First-principles data

- a-SiO2 with 4.1 surface OH sites per nm², band of the umbrella of CH3 bonded to C (mixed with the wag of CH2 bonded to C and N; 2 modes per cell) at the reacting site before the step (O)2Hf(NEtMe)2* + H2O → (O)2Hf(NEtMe)(OH)* + HNEtMe (earlier: Hf(NEtMe)4 binds at O-H and loses NEtMe as HNEtMe, then the grafted group loses NEtMe as HNEtMe to another O-H), cell area 1.5 nm²: DFT-PBEsol (remark: such values missed their lab check in r2SCAN+rVV10; one small patch, and a learned potential made the glass) mean harmonic wavenumber weighted by IR intensity 1333 1/cm
- β-Si3N4(0001) with 6.0 NH2 and 6.0 NH per nm², band of the Mo-N stretch of N bonded to Mo and Si (mixed with the Si-N stretch of N bonded to Mo and Si; twist of NH2 bonded to two Si; one mode per cell) at the reacting site before the step N-MoCl4* + NH3 → N-MoCl3(NH2)* + HCl (earlier: MoCl5 binds at N-H and loses Cl as HCl; one surface proton had also moved), 1.5 nm² cell: DFT-PBEsol (remark: such values missed their lab check in r2SCAN+rVV10) ω_harm 1058 1/cm
- hydroxylated m-HfO2(-111) surface (OH coverage: 2.3 nm⁻² terminal, 2.3 nm⁻² bridging), band of the bend of OH bonded to Hf and Mo (mixed with the Hf-O stretch of OH bonded to Hf and Mo; the lower in wavenumber of 2 such; one mode per cell) at the reacting site after the step O-MoF5* + H2O → O-MoF4(OH)* + HF (earlier: MoF6 binds at O-H and loses F as HF), cell area 1.3 nm²: rev-vdW-DF2 (remark: such values missed their lab check in r2SCAN+rVV10; other bonds also changed, which the equation doesn't show; the product may have lower forms; less sure, as it couples to atoms that were held) ω_harm 409 1/cm
- NH2/H-terminated Si(100)-(2×1) (one of each per dimer, all NH2 on the same side of the dimer row), band of the rock of CH3 bonded to N (mixed with the rock of CH3 bonded to C; rock of CH2 bonded to C and N; the higher in wavenumber of 2 such; 3 modes per cell) at the reacting site after the step N-H* + Hf(NEtMe)4 → N-Hf(NEtMe)3* + HNEtMe, cell area 1.2 nm²: r2SCAN+rVV10 (remark: the product may have lower forms) mean harmonic wavenumber weighted by IR intensity 1221 1/cm